Calculated properties

* orthorhombic ZrRh8Sb2 (Immm, #71), neutral v_{Sb}, 33-atom host supercell, chemical potentials taken from the elemental phases: PET-OMat-S (machine-learned potential) formation energy 3.4 eV
* rhombohedral GaGeSe (R-3m, #166), neutral v_{Ga}, 24-atom host supercell, chemical potentials taken from the elemental phases: PET-OMat-S+D3(BJ) (machine-learned potential) formation energy 2.3 eV
* MgSc2InN (P4/mmm), neutral Mg-on-Sc antisite, 30-atom cell, from the pure elements: HSE (remark: doubtful: it includes the strain energy of another functional's geometry) formation energy 1.6 eV
* monoclinic Hf8C3N2 (C2/m, #12), neutral v_{Hf} (next to 3 C and 1 N), 26-atom host supercell, chemical potentials taken from the elemental phases: HSE (remark: doubtful: it includes the strain energy of another functional's geometry) formation energy 5.2 eV
* Ca3Ag2Zn2P4 (P-3m1), neutral Zn vacancy, 33-atom cell, from the pure elements: GGA-PBEsol formation energy 1.3 eV
* trigonal Au3Ag7Sn (P3m1, #156), neutral Sn_{i}, 33-atom host supercell, chemical potentials taken from the elemental phases: PET-OMat-S (machine-learned potential) (remark: doubtful: the cells may differ in a second way, such as a distortion that only some of them made, so their differences needn't come from the stated change) formation energy -0.6 eV
* triclinic SrZn3Ga9 (P-1, #2), neutral v_{Ga} (6-fold site), 26-atom host supercell, chemical potentials taken from the elemental phases: r²SCAN formation energy 0.1 eV
* cubic AuCu7 (Fm-3m, #225), neutral v_{Au}, Cu-rich limit, 32-atom supercell: PET-MAD-S 1.6 (machine-learned potential) formation energy 1.5 eV
* orthorhombic ordered NbAs0.375P0.625 (Cmm2, #35), neutral P_{As} (site 1 of 2), 32-atom host supercell, chemical potentials taken from the elemental phases: PET-MAD-S 1.6 (machine-learned potential) formation energy -0.7 eV
* trigonal Ti5NbC2N4 (P3m1, #156), neutral v_{C} (site 1 of 2), 48-atom host supercell, chemical potentials taken from the elemental phases: HSE (remark: doubtful: it includes the strain energy of another functional's geometry) formation energy 1.2 eV
* tetragonal TaCuGe2 (P4/nmm, #129), neutral v_{Ta}, 32-atom host supercell, chemical potentials taken from the elemental phases: r²SCAN formation energy 1.7 eV
* monoclinic MgHg2STe2 (Cm, #8), neutral v_{Hg} (next to 2 S and 2 Te), 36-atom host supercell, chemical potentials taken from the elemental phases: r²SCAN+D3(BJ)-ATM+SOC (remark: doubtful: it includes the strain energy of another functional's geometry) formation energy 1.7 eV
* Ni5GaSe2, neutral Se_{Ga} in a sheet, 32-atom host supercell, chemical potentials taken from the elemental phases: SCAN+rVV10 (remark: doubtful: it includes the strain energy of another functional's geometry) formation energy 2.0 eV
* SrAu4As2 (P42/mnm), neutral As vacancy, 28-atom cell, from the pure elements: PET-OMat-S (machine-learned potential) formation energy 0.3 eV
* Sr2Pd4Sn3As (P-4m2), neutral Sn-on-Pd antisite (site 1 of 3), 30-atom cell, from the pure elements: MACE-MPA-0 (machine-learned potential) formation energy 1.0 eV
* cubic RuCoGaSi (F-43m, #216), neutral Ga_{Si}, 32-atom host supercell, chemical potentials taken from the elemental phases: mBEEF (remark: doubtful: it includes the strain energy of another functional's geometry) formation energy -0.3 eV
* La2Ir4ZnGe3 (P-4m2), neutral Ir vacancy (site 1 of 3), 30-atom cell, from the pure elements: HSE (remark: doubtful: it includes the strain energy of another functional's geometry) formation energy 1.9 eV
* FeAl2 (Fd-3m), neutral Fe vacancy, 24-atom cell, Al-rich: GGA-PBEsol formation energy 0.4 eV
* TaWS2Se2 (P3m1), neutral Ta vacancy, 24-atom cell, from the pure elements: r²SCAN+D3(BJ) formation energy 4.3 eV
* tetragonal Cr2FePt9 (P4/mmm, #123), neutral Pt_{Fe}, 48-atom host supercell, chemical potentials taken from the elemental phases: SevenNet-l3i5 (machine-learned potential) formation energy 0.6 eV
* monoclinic SrTiF5 (C2/c, #15), neutral Ti_{Sr}, 28-atom host supercell, chemical potentials taken from the elemental phases: r²SCAN+rVV10 formation energy 3.8 eV
* rhombohedral Ga4Al3P4As3 (R3m, #160), neutral As_{Ga} (site 3 of 4), 42-atom host supercell, chemical potentials taken from the elemental phases: HSE (remark: doubtful: it includes the strain energy of another functional's geometry) formation energy 2.8 eV
* trigonal ScHf3Zn8 (P3m1, #156), neutral Sc_{Hf} (next to 3 Hf, 1 Sc and 12 Zn), 36-atom host supercell, chemical potentials taken from the elemental phases: HSE (remark: doubtful: it includes the strain energy of another functional's geometry) formation energy -0.4 eV
* Sr2Ta5O9 (P4/mmm), neutral O vacancy (site 1 of 4), 32-atom cell, from the pure elements: SevenNet-l3i5 (machine-learned potential) formation energy 5.5 eV